Formula & Symmetry & Functional & Mixing energy relative to Ag$_2$ZnSiO$_4$ and Ag$_2$ZnSiS$_4$ in the Pc structure [meV/atom] \\
\hline
Zn$_2$Ag$_4$Si$_2$S$_7$O & No. 1 & DFT-r2SCAN & 17.33 \\